Calculated properties

HfCl4 on the fluorinated α-Al2O3 (0001) face with 5.1 on-top F and 5.1 bridging F per square nanometre, coverage 0.73 per nm², intact by rev-vdW-DF2//r²SCAN+rVV10 (remark: not checked against measurements) → E_ad (negative values indicate attraction to the surface) -0.87 eV
WO2I adsorbed on W(110) by optB88-vdW//rev-vdW-DF2 (remark: the same calculation in rev-vdW-DF2 missed its lab check; some starts fell apart, so it may be short-lived) → adsorption energy, with more negative values meaning stronger binding -5.37 eV, formation energy relative to W(s), HI(g), H2O(g) and H2(g) -3.92 eV
1,2,4-triazole adsorbed on α-cristobalite SiO2(101) with 2.4 OSiMe3 and 2.4 OH per nm², coverage 0.61 per nm², intact by RPBE-D3//r²SCAN+rVV10 (remark: not checked against measurements; distant slab atoms move, so it may depend on the cell's size; one of several forms of this termination) → E_ad (negative values indicate attraction to the surface) -0.77 eV
O3 adsorption on chlorinated rutile-phase TiO2(110) (2.6 Cl_t and 2.6 Cl_br per nm²), coverage 0.87 per nm², intact by ωB97M-V//r²SCAN+rVV10 (remark: not checked against measurements; depends on the slab's thickness) → E_ad (negative values indicate attraction to the surface) -0.67 eV
CHF3 adsorbed on Cl-terminated Si(100)-(2×1) with one Cl per dimer atom, coverage 0.85 per nm², intact by RPBE-D3//r²SCAN+rVV10 (remark: not checked against measurements) → E_ad (negative values indicate attraction to the surface) -0.13 eV
CH3 on a β-Si3N4(0001) substrate with NH2 and NH areal densities of 6.0 and 6.0 nm⁻², respectively, coverage 0.67 per nm², intact by RPBE-D3//r²SCAN+rVV10 (remark: not checked against measurements) → E_ad (negative values indicate attraction to the surface) -0.17 eV
RuO2 on I-precovered Ru(0001) (5.9 I/nm²), 1.02 nm² cell by RPBE//rev-vdW-DF2 (remark: the same calculation in rev-vdW-DF2 missed its lab check on clean surfaces) → adsorption energy, with more negative values meaning stronger binding -2.39 eV, coverage-induced change in adsorption energy from the clean surface (positive if weaker) 1.15 eV
cyclo[CH(SiCl3)CHCHCHCH]/CoSi2(111) adsorption system (Si-terminated surface) by rev-vdW-DF2 (remark: this method missed its lab check) → adsorption energy, with more negative values meaning stronger binding -0.77 eV, E_f (vs. HCl(g), SiH4(g), CH4(g), H2(g)) 2.67 eV
C2H5OH* on an otherwise adsorbate-free Mo(110) facet, coverage 0.89 per nm², intact by vdW-DF2 (remark: the same calculation in r2SCAN+rVV10 missed its lab check) → E_ad (negative values indicate attraction to the surface) -0.67 eV
Ru(EtCp)2 adsorbed on bare β-Mo2N(001), coverage 0.69 per nm², intact by rev-vdW-DF2 (remark: the same calculation in r2SCAN+rVV10 missed its lab check; partly dissociated, with a bond stretched by over 18%; the surface is metastable, as it has a lower form) → E_ad (negative values indicate attraction to the surface) -2.10 eV
SiCl4 adsorbed on bare Ge(111), with adatoms and rest atoms (2×2), coverage 0.60 per nm², intact by r²SCAN+rVV10 (remark: this method missed its lab check; at best metastable, as a reacted form is lower in r2SCAN+rVV10) → E_ad (negative values indicate attraction to the surface) -0.48 eV
EtOH adsorbed on bare monoclinic ZrO2(-111), coverage 0.75 per nm², intact by RPBE-D3//r²SCAN+rVV10 → E_ad (negative values indicate attraction to the surface) -1.19 eV
EtOH adsorbed on hydroxylated bixbyite In2O3(111), with 3.4 bridging OH per nm², coverage 0.56 per nm², intact by HSE06-D3//r²SCAN+rVV10 (remark: not checked against measurements) → E_ad (negative values indicate attraction to the surface) -1.26 eV
SiH3(NEt2) adsorbed on fluorinated monoclinic HfO2(-111), with 18.3 F per nm², coverage 0.76 per nm², intact by rev-vdW-DF2//r²SCAN+rVV10 (remark: not checked against measurements; the surface is metastable, as it has a lower form; a bond of the surface opens) → E_ad (negative values indicate attraction to the surface) -0.71 eV
CH2CCH2 adsorbed on Al/Rh-terminated RhAl(110) by RPBE//rev-vdW-DF2 (remark: the same calculation in rev-vdW-DF2 missed its lab check) → adsorption energy, with more negative values meaning stronger binding -0.65 eV, ΔE_form (ref. CH4(g) and H2(g)) 4.19 eV
C2H6 adsorption complex on clean Ir(111), coverage 0.98 per nm², intact by vdW-DF2 (remark: the same calculation in r2SCAN+rVV10 missed its lab check) → E_ad (negative values indicate attraction to the surface) -0.23 eV